DFT results

C3Ta2V2 [R3m, rhombohedral] by DFT (LDA) (remark: doubtful: it includes the strain energy of another functional's geometry) -> energy of formation -0.50 eV/atom
In7NP6 [R3m] by DFT-HSE06 (remark: doubtful: it includes the strain energy of another functional's geometry) -> energy of formation -0.19 eV/atom
AgAuIn4Sc6 [I4/mmm, tetragonal] by DFT-HSE06 -> energy of formation -0.54 eV/atom
La2ScSn2 [Immm, orthorhombic] by DFT (LDA) -> energy of formation -0.72 eV/atom
Ir4N [Pm-3m, cubic] by DFT-PBEsol -> energy of formation 0.78 eV/atom
AuIn2SbTe2 [I-4m2] by DFT-r2SCAN -> energy of formation -0.27 eV/atom
BiCa2MgN [P4/mmm, tetragonal] by DFT-r2SCAN -> energy of formation -1.03 eV/atom
InTi2Zn [P4/mmm, tetragonal] by DFT-PBEsol -> energy of formation -0.22 eV/atom
LaNi2Si [Pmmn, orthorhombic] by DFT-HSE06 -> energy of formation -0.66 eV/atom
Al4Ir2Ti [R-3m, rhombohedral] by DFT-r2SCAN -> energy of formation -0.89 eV/atom
CaPdO3 [R-3] by DFT-r2SCAN -> energy of formation -1.66 eV/atom
Cl6MgSrTl2 [R-3, rhombohedral] by MACE-MPA-0 (machine-learned potential) -> energy of formation -1.82 eV/atom
AsBaO6SrY [F-43m, cubic] by MACE-MPA-0 (machine-learned potential) -> energy of formation -2.71 eV/atom
CaAu2Ga3 [P6/mmm] by optB88-vdW (remark: doubtful: it includes the strain energy of another functional's geometry) -> energy of formation -0.40 eV/atom
Mo3Ti [Immm, orthorhombic] by DFT-HSE06 -> energy of formation -0.12 eV/atom
As5B2Ga3 [Imm2, orthorhombic] by TPSS (remark: doubtful: it includes the strain energy of another functional's geometry) -> energy of formation -0.08 eV/atom
SrAg2Se2 [P-3m1] by RPA@r2SCAN -> energy of formation -1.02 eV/atom
Cs2AcLaTeS3 [Pm] by DFT-r2SCAN -> energy of formation -2.07 eV/atom
ScSnZr [I4mm, tetragonal] by PET-OMat-S (machine-learned potential) -> energy of formation -0.40 eV/atom
Ge2LaPdSi [I4mm, tetragonal] by r2SCAN+SOC -> energy of formation -0.72 eV/atom
Mg2YZn3 [P4/mmm, tetragonal] by DFT-HSE06 -> energy of formation -0.18 eV/atom
AgH3Na [I4/mmm, tetragonal] by DFT-r2SCAN -> energy of formation 0.01 eV/atom
IrInS [Pmn21] by MS2 -> energy of formation -0.24 eV/atom
K4Sr4AsPBi2 [I4mm] by optB88-vdW (remark: doubtful: it includes the strain energy of another functional's geometry) -> energy of formation -0.78 eV/atom
S3Se2TeZn6 [R3m, rhombohedral] by AM05 (remark: doubtful: it includes the strain energy of another functional's geometry) -> energy of formation -0.63 eV/atom
AsMg2P2SbSi2 [P1, triclinic] by rMS-RPBEl -> energy of formation -0.30 eV/atom
HfRuGa5 [P4/mmm] by PET-OMat-S (machine-learned potential) -> energy of formation -0.36 eV/atom
HfZrO4 [Pc] by DFT (LDA) (remark: doubtful: it includes the strain energy of another functional's geometry) -> energy of formation -3.94 eV/atom
ScWF6 [Fm-3m] by DFT (LDA) -> energy of formation -3.01 eV/atom
Au3NbS3Te [R3m] by PET-OMat-S+D3(BJ) (machine-learned potential) -> energy of formation -0.28 eV/atom
Ag6Ga [C2/m, monoclinic] by DFT-HSE06 -> energy of formation -0.01 eV/atom
B2GaO6Sr [R-3, rhombohedral] by rVV10 (remark: doubtful: it includes the strain energy of another functional's geometry) -> energy of formation -2.41 eV/atom